TaRh$_2$Si (space group Cmcm)
functional: r2SCAN meta-GGA
rhodium 4d density of states at the Fermi energy per eV per rhodium atom: 0.30
tantalum 5d density of states at the Fermi energy per eV per tantalum atom: 0.48
silicon 3p density of states at the Fermi energy per eV per silicon atom: 0.22

ScLa$_6$Ge$_2$S$_{14}$ (space group P3)
functional: r2SCAN meta-GGA
lanthanum 5d density of states at the Fermi energy per eV per lanthanum atom: 0.22
lanthanum 4f density of states at the Fermi energy per eV per lanthanum atom: 0.087
scandium 3d density of states at the Fermi energy per eV per scandium atom: 0.65
germanium 4s density of states at the Fermi energy per eV per germanium atom: 0.31
germanium 4p density of states at the Fermi energy per eV per germanium atom: 0.011
sulfur 3p density of states at the Fermi energy per eV per sulfur atom: 0.065

Ni$_2$FeTa (space group P4/mmm)
functional: r2SCAN meta-GGA
tantalum 5d density of states at the Fermi energy per eV per tantalum atom: 0.23
iron 3d density of states at the Fermi energy per eV per iron atom: 0.88
nickel 3d density of states at the Fermi energy per eV per nickel atom: 0.28

Cr$_5$Te$_2$Se$_6$ (space group C2/m)
functional: r2SCAN meta-GGA
chromium 3d density of states at the Fermi energy per eV per chromium atom: 0.19
tellurium 5s density of states at the Fermi energy per eV per tellurium atom: 0.011
tellurium 5p density of states at the Fermi energy per eV per tellurium atom: 0.31
selenium 4p density of states at the Fermi energy per eV per selenium atom: 0.18

GaInLa$_2$Te$_5$ (space group Cmc2$_1$)
functional: r²SCAN+rVV10
lanthanum 5d density of states at the Fermi energy per eV per lanthanum atom: 0.16
lanthanum 4f density of states at the Fermi energy per eV per lanthanum atom: 0.037
indium 5s density of states at the Fermi energy per eV per indium atom: 0.25
indium 5p density of states at the Fermi energy per eV per indium atom: 0.018
gallium 4s density of states at the Fermi energy per eV per gallium atom: 0.054
gallium 4p density of states at the Fermi energy per eV per gallium atom: 0.030

Mn$_4$Ta$_5$Ti (space group P4/mmm)
functional: r2SCAN meta-GGA
titanium 3d density of states at the Fermi energy per eV per titanium atom: 0.80
tantalum 5d density of states at the Fermi energy per eV per tantalum atom: 0.27
manganese 3d density of states at the Fermi energy per eV per manganese atom: 0.23

Ti2AgGa3 (space group Imm2)
functional: r2SCAN meta-GGA
titanium 3d density of states at the Fermi energy per eV per titanium atom: 0.78
silver 4d density of states at the Fermi energy per eV per silver atom: 0.057
gallium 4s density of states at the Fermi energy per eV per gallium atom: 0.010
gallium 4p density of states at the Fermi energy per eV per gallium atom: 0.084

Pt$_3$RuY$_2$Si$_4$ (space group P-4m2)
functional: r2SCAN meta-GGA
yttrium 4d density of states at the Fermi energy per eV per yttrium atom: 0.49
ruthenium 4d density of states at the Fermi energy per eV per ruthenium atom: 0.38
platinum 5d density of states at the Fermi energy per eV per platinum atom: 0.12
silicon 3p density of states at the Fermi energy per eV per silicon atom: 0.19

PtRh$_3$Ca$_2$Sb$_4$ (space group P-4m2)
functional: r2SCAN meta-GGA
calcium 3d density of states at the Fermi energy per eV per calcium atom: 0.32
rhodium 4d density of states at the Fermi energy per eV per rhodium atom: 0.60
platinum 5d density of states at the Fermi energy per eV per platinum atom: 0.41
antimony 5s density of states at the Fermi energy per eV per antimony atom: 0.051
antimony 5p density of states at the Fermi energy per eV per antimony atom: 0.39

BaY2Rh9 (space group R-3m)
functional: r2SCAN meta-GGA
barium 5d density of states at the Fermi energy per eV per barium atom: 0.28
yttrium 4d density of states at the Fermi energy per eV per yttrium atom: 0.22
rhodium 4d density of states at the Fermi energy per eV per rhodium atom: 1.11

AgCu$_2$Ba (space group R-3m)
functional: r2SCAN meta-GGA
barium 5d density of states at the Fermi energy per eV per barium atom: 0.70
copper 3d density of states at the Fermi energy per eV per copper atom: 0.084
silver 4d density of states at the Fermi energy per eV per silver atom: 0.060

Sc2HfRu3Ge3 (space group Amm2)
functional: r2SCAN meta-GGA
scandium 3d density of states at the Fermi energy per eV per scandium atom: 0.34
hafnium 5d density of states at the Fermi energy per eV per hafnium atom: 0.42
ruthenium 4d density of states at the Fermi energy per eV per ruthenium atom: 0.51
germanium 4s density of states at the Fermi energy per eV per germanium atom: 0.017
germanium 4p density of states at the Fermi energy per eV per germanium atom: 0.15

Ti$_3$CrSe$_6$ (space group R-3)
functional: r2SCAN meta-GGA
chromium 3d density of states at the Fermi energy per eV per chromium atom: 0.47
titanium 3d density of states at the Fermi energy per eV per titanium atom: 1.16
selenium 4p density of states at the Fermi energy per eV per selenium atom: 0.11

Yb$_3$P$_2$S$_8$ (space group P-3m1)
functional: r²SCAN+rVV10
ytterbium 5d density of states at the Fermi energy per eV per ytterbium atom: 0.012
ytterbium 4f density of states at the Fermi energy per eV per ytterbium atom: 2.13
phosphorus 3p density of states at the Fermi energy per eV per phosphorus atom: 0.003
sulfur 3p density of states at the Fermi energy per eV per sulfur atom: 0.012

Pt$_3$VCa$_2$Si$_4$ (space group P-4m2)
functional: r2SCAN meta-GGA
calcium 3d density of states at the Fermi energy per eV per calcium atom: 0.34
vanadium 3d density of states at the Fermi energy per eV per vanadium atom: 1.17
platinum 5d density of states at the Fermi energy per eV per platinum atom: 0.25
silicon 3p density of states at the Fermi energy per eV per silicon atom: 0.39

Sn$_8$IrCa$_4$ (space group Pmm2)
functional: r2SCAN meta-GGA
calcium 3d density of states at the Fermi energy per eV per calcium atom: 0.40
iridium 5d density of states at the Fermi energy per eV per iridium atom: 0.56
tin 5s density of states at the Fermi energy per eV per tin atom: 0.065
tin 5p density of states at the Fermi energy per eV per tin atom: 0.45

InAuBa (space group P-6m2)
functional: r2SCAN meta-GGA
barium 5d density of states at the Fermi energy per eV per barium atom: 0.49
gold 5d density of states at the Fermi energy per eV per gold atom: 0.080
indium 5s density of states at the Fermi energy per eV per indium atom: 0.049
indium 5p density of states at the Fermi energy per eV per indium atom: 1.05

Ga$_2$Co$_2$Y (space group P4/nmm)
functional: r2SCAN meta-GGA
yttrium 4d density of states at the Fermi energy per eV per yttrium atom: 0.57
cobalt 3d density of states at the Fermi energy per eV per cobalt atom: 0.97
gallium 4s density of states at the Fermi energy per eV per gallium atom: 0.043
gallium 4p density of states at the Fermi energy per eV per gallium atom: 0.33

Pt$_3$SrGe (space group I4mm)
functional: r2SCAN meta-GGA
strontium 4d density of states at the Fermi energy per eV per strontium atom: 0.19
platinum 5d density of states at the Fermi energy per eV per platinum atom: 0.17
germanium 4s density of states at the Fermi energy per eV per germanium atom: 0.032
germanium 4p density of states at the Fermi energy per eV per germanium atom: 0.37

ordered Hf$_{0.5}$Ti$_{1.5}$Ni (space group Cmcm)
functional: r2SCAN meta-GGA
hafnium 5d density of states at the Fermi energy per eV per hafnium atom: 0.93
titanium 3d density of states at the Fermi energy per eV per titanium atom: 1.01
nickel 3d density of states at the Fermi energy per eV per nickel atom: 0.33

MgYBa$_2$Te$_5$ (space group Cmc2$_1$)
functional: r²SCAN+rVV10
barium 5d density of states at the Fermi energy per eV per barium atom: 0.098
yttrium 4d density of states at the Fermi energy per eV per yttrium atom: 0.093
tellurium 5s density of states at the Fermi energy per eV per tellurium atom: 0.005
tellurium 5p density of states at the Fermi energy per eV per tellurium atom: 1.00

IrV$_2$Ti (space group Ama2)
functional: r2SCAN meta-GGA
titanium 3d density of states at the Fermi energy per eV per titanium atom: 0.61
vanadium 3d density of states at the Fermi energy per eV per vanadium atom: 0.84
iridium 5d density of states at the Fermi energy per eV per iridium atom: 0.28

Y5Rh3 (space group P-1)
functional: r2SCAN meta-GGA
yttrium 4d density of states at the Fermi energy per eV per yttrium atom: 0.83
rhodium 4d density of states at the Fermi energy per eV per rhodium atom: 0.25

Cu$_2$PdMg$_8$ (space group C2/m)
functional: r2SCAN meta-GGA
palladium 4d density of states at the Fermi energy per eV per palladium atom: 0.11
copper 3d density of states at the Fermi energy per eV per copper atom: 0.041